First-principles data

With HSE06, we obtain for YMgZnAl in F$\bar{4}$3m (under an applied pressure of 1.5 GPa) a lowest optical phonon at the zone centre (negative if imaginary) of 142.0 cm⁻¹.

With HSE06, we obtain for CaAuSb in P6$_3$mc a lowest optical phonon at the zone centre (negative if imaginary) of 46.33 cm⁻¹.